Simulation summary

At the r2SCAN, with independent particles level, MnCo₅Al₄ (P4/mmm) (gap: HSE06) shows a thickness needed to block 193 nm light to OD 3 of 54 nm, a refractive index n of the film at 193 nm of 2.09 and a thin-film extinction coefficient (k) at λ = 193 nm of 1.96.